Ba2AgAu2 (C2/m), (100) surface by r2SCAN → work function 2.53 eV
Ti4NiBi2 (I4/mcm), (110) surface by r2SCAN → work function 4.71 eV
(112) tetragonal PtRhMn6 surface (P4/mmm) by r2SCAN → work function 4.57 eV
(111) L12 GaFe3 surface by r2SCAN → work function 4.74 eV
(10-2) monoclinic FeMnGe2 surface (P21) by r2SCAN → work function 4.35 eV
(105) tetragonal Zn2Ti3 surface (I4/mmm) by r2SCAN → work function 4.33 eV
(001) orthorhombic Rh3Zr2Hf surface (Immm) by r2SCAN → work function 3.94 eV
(10-10) hexagonal copper(II) sulphide surface by r2SCAN → work function 5.19 eV
(0001) rhombohedral platinum sesquisulfide surface (R-3m) by r²SCAN+rVV10 → work function 5.58 eV
(100) orthorhombic TaTiSi surface (Fddd) by r2SCAN → work function 4.30 eV
Hf3Zr2Ni2 (C2/m), (10-1) surface, no spin by r2SCAN → work function 3.74 eV
Cu8Ag (I4/mmm), (211) surface by r2SCAN → work function 4.48 eV
(10-11) hexagonal Ga2Y surface (P6/mmm) by r2SCAN → work function 4.09 eV
(111) CrB-type scandium monosilicide surface by r2SCAN → work function 4.10 eV
(111) orthorhombic Ir5Co surface (Cmmm) by r2SCAN → work function 4.94 eV
(111) antiperovskite PdCo3N surface by r2SCAN → work function 5.18 eV
BiInTe2 (R-3m), (10-14) surface by r²SCAN+rVV10 → work function 4.04 eV
(210) cubic GaPtLi2 surface (F-43m) by r2SCAN → work function 3.45 eV
MnCoAl2 (I4/mmm), (101) surface by r2SCAN → work function 3.84 eV
CaAuAs (P63/mmc), (10-12) surface by r²SCAN+rVV10 → work function 3.71 eV
Li6AgCd2 (R-3m), (10-11) surface by r2SCAN → work function 3.04 eV
(110) tetragonal Al3FeSc4 surface (P4/mmm) by r2SCAN → work function 3.81 eV
(331) L21 SnMnCo2 surface by PBEsol → work function 4.35 eV
(11-21) hexagonal Th2YB6C3 surface (P6/mmm) by r2SCAN → work function 3.21 eV